Computed values

Calculations on Fr2NaBiH2F4 (space group I4/mmm, no. 139) with r²SCAN+D3(BJ) (remark: without LO-TO splitting) yield a top zone-centre optical mode of 1215 1/cm.
With EAM (force field), we obtain for CoNiCu (space group P4mm, no. 99) a min. optical phonon freq. at Γ (imag. as negative) of 99.45 1/cm.
Calculations on Hf4Pt4ZnHg3 (space group P-1, no. 2) with r2SCAN meta-GGA yield a density of states N(E) averaged over approximately E_F ± 0.4 eV of 0.364 states/eV per atom and a Γ-point frequency of the computational cell's topmost phonon branch of 196.8 1/cm.
Calculations on ordered Zn0.8Cd0.2S (space group I-4m2, no. 119) with DFT (PBEsol) (remark: without LO-TO splitting) yield a top zone-centre optical mode of 328 1/cm.
Calculations on Zn2Si (space group Fm-3m) (+1% biaxial strain in the (001) plane) with HSE12s yield a volume of 17.5 A^3/atom.
With r²SCAN+D3(BJ)-ATM, we obtain for CsRbLi2Zn2O4 (space group C222, no. 21) (+2% uniaxial strain along [001]) a volume of 14.6 A^3/atom.
With rMS-RPBEl, we obtain for KNa2P (space group Pmmn, no. 59) a volume of 30.1 A^3/atom.
With PBEsol+SOC, we obtain for luzonite Ga0.75Al0.25As a volume of 22.7 A^3/atom.
With r2SCAN meta-GGA, we obtain for Sb3AsN4O4 (space group P1, no. 1) an orientationally averaged electronic relative permittivity ε_r,∞ of 3.895 and a n_∞ (orientational average) of 1.974.
Calculations on LaPtAs (space group I41md, no. 109) (+1.5% biaxial strain in the (110) plane) with HSE06 hybrid DFT (remark: without LO-TO splitting) yield a top zone-centre optical mode of 225 1/cm.
Calculations on VO (space group P4/nmm) (+0.75% shear strain between [100] and [001]) with r2SCAN meta-GGA yield a density of states N(E) averaged over approximately E_F ± 0.2 eV of 0.628 states/eV per atom, an average Fermi velocity of 4.000 10⁵ m/s, a strain energy of -0.235 meV per atom and a shear stress of -0.732 GPa.
Calculations on TlBiSTe (space group R3m, no. 160) with DFT (PBEsol) yield a heat of formation of -0.34 eV atom⁻¹.
Calculations on RbNaZnS2 (space group C2/c, no. 15) with BEEF-vdW yield a min. optical phonon freq. at Γ (imag. as negative) of 41.85 1/cm.
Calculations on SrPtGa2 (space group R-3m, no. 166) with DFT (PBEsol) yield a density of states N(E) averaged over approximately E_F ± 0.2 eV of 0.761 states/eV per atom, an average Fermi velocity of 4.404 10⁵ m/s, a polycrystalline shear modulus in the Voigt-Reuss-Hill approximation of 30.43 GPa, a Hill Young's modulus E_H of 79.64 GPa, an elastic modulus C11 of 160.3 GPa and an elastic modulus C12 of 70.95 GPa.
With DFT (PBEsol), we obtain for VNi2Sn (space group Fm-3m, no. 225) (on the lattice of NbNi2Sn) a density of states N(E) averaged over approximately E_F ± 0.2 eV of 1.356 states/eV per atom, an average Fermi velocity of 1.816 10⁵ m/s, a spin polarization around the Fermi energy of 47.57 % and a maximum local spin moment of 0.887 μ_B.
With DFT (PBEsol), we obtain for Rb4ZnSb2 (space group R-3m, no. 166) (remark: without LO-TO splitting) a top zone-centre optical mode of 279 1/cm.
Calculations on ordered HgSe0.75Te0.25 (space group R3m, no. 160) (+1.2% biaxial strain in the (11-20) plane) with Stillinger-Weber (force field) (remark: without LO-TO splitting) yield a top zone-centre optical mode of 210 1/cm.
With HSE06 hybrid DFT, we obtain for Na2Li2Zn2Se3S (space group Cm, no. 8) a polycrystalline P-wave velocity of 4.123 km s⁻¹, a transverse elastic wave velocity in the polycrystal of 2.335 km s⁻¹ and an elastic-constant Debye temperature T_D of 282.6 K.
With HSE06+D3(BJ), we obtain for Nb3Sn2S5Se5 (space group P3m1, no. 156) a heat of formation of -0.79 eV atom⁻¹.
Calculations on LuHfSbO6 (space group P312, no. 149) with HSE06+BSE yield a n_BSE(589 nm) of 2.036.
Calculations on SrLaAg2P2 (space group P-3m1, no. 164) with r2SCAN meta-GGA yield a bulk resistivity × MFP, c direction of 85.90 10⁻¹⁶ Ω m².
With MACE-MPA-0 (machine-learned potential), we obtain for CuGaAl (space group F-43m, no. 216) an incompressibility of 86 GPa.
With PET-OMAD-S (machine-learned potential), we obtain for TiPtCu2 (space group I4/mmm, no. 139) a volume of 13.3 A^3/atom.
With PET-MAD-S 1.6+D3(BJ) (machine-learned potential), we obtain for SbNbO4 (space group Cmc21) (+0.8% biaxial strain in the (001) plane) a strain energy of 1.180 meV per atom and a mean in-plane stress σ_∥ (positive = tensile) of 1.728 GPa.